Calculated properties

Q: What does DFT-HSE06 give for Ti6C5O(010) [C2/m, no. 12] (t_film = 4.5 Å)?
A: The calculated band gap is 0.0 eV.

Task: estimate the rVV10 result for a neutral selenium antisite on the molybdenum site (Se_Mo) (site 1 of 3) in Mo3SnS6Se2 [P3m1, no. 156] (36-atom supercell).
Answer: density of states within about 0.4 eV of the Fermi level 0.160 states/eV per atom

Task: estimate the DFT (LDA) result for the (110) surface plane of NbMo intermetallic [Pm-3m, no. 221] (t_film = 9.0 Å).
Answer: work function 4.7 eV

Q: What does DFT-HSE06 give for Zr substituting for Ca in CaCo4P2 [P42/mnm] (1 in 4) (remark: doubtful: the cell isn't fully relaxed)?
A: The substitution energy is -1.0 eV.

Q: What does DFT (LDA) give for the (110) surface plane of yttrium tantalum iridium antimonide YTaIr2Sb2 [Pmn2_1, no. 31] (t_film = 12.0 Å) (remark: doubtful: it includes the strain energy of another functional's geometry)?
A: The surface energy is 2.2 J/m2.

Q: What does DFT (LDA) give for NiCu3 intermetallic [C2/m, no. 12]?
A: The density of states within about 0.4 eV of the Fermi level is 0.499 states/eV per atom.

Q: What does DFT-HSE06 give for a (001) thin film of lanthanum bismuth oxide LaBiO4 (slab thickness of about 10 Å, indexed in the ordered cell, O atoms nearest the surface replaced with S)?
A: The calculated band gap is 1.2 eV.

Q: What does DFT (LDA) give for zinc replacing copper (Zn_Cu) in ZrCuGeAs [P4/nmm, no. 129] (1/8 substitution)?
A: The density of states within about 0.4 eV of the Fermi level is 0.253 states/eV per atom.

Task: estimate the DFT (LDA) result for Y substituting for Ca in RbCaH3 [Pm-3m] (12.5% Y) (remark: doubtful).
Answer: net spin moment of the cell 0.323 μB and largest spin moment on one atom 0.150 μB

Q: What does MS0 give for the (11-20) surface of KTlAu2Te2 [P-3m1] (9.3 Å film)?
A: The ionization energy is 4.6 eV.

Q: What does DFT-HSE06 give for the zinc lead selenide Zn3PbSe4 [Pm-3m, no. 221]?
A: The density of states within about 0.4 eV of the Fermi level is 0.138 states/eV per atom and the highest zone-centre vibration of the computed cell is 184.2 cm⁻¹.

Task: estimate the r2SCAN+rVV10+SOC result for silicon replacing aluminum (Si_Al) (site 6 of 6) in PtNiCu2Al6 intermetallic [P3m1, no. 156] (1/24 substitution).
Answer: density of states within about 0.4 eV of the Fermi level 0.192 states/eV per atom

Task: estimate the PET-OMAD-S (machine-learned potential) result for Au4Ga3Sn3 intermetallic [P3m1, no. 156].
Answer: formation energy -0.2 eV/atom

Q: What does DFT-PBEsol give for zirconium replacing palladium (Zr_Pd) in L12 Pd3Sn (1/24 substitution) (remark: doubtful)?
A: The substitution energy is -0.5 eV.

Q: What does MS-PBEl give for the (110) surface plane of MgLaYAg intermetallic [P4mm, no. 99] (t_film = 7.9 Å)?
A: The calculated band gap is 0.0 eV.

Q: What does DFT-HSE06 give for Cu2CdSiS4 [I-42m, no. 121]?
A: The calculated widest gap near the Fermi level is 2.300 eV and the calculated gap between filled and empty levels is 2.300 eV.
As measured, Cu2CdSiS4 (orthorhombic, Pmn21) has a band gap of 2.45 eV.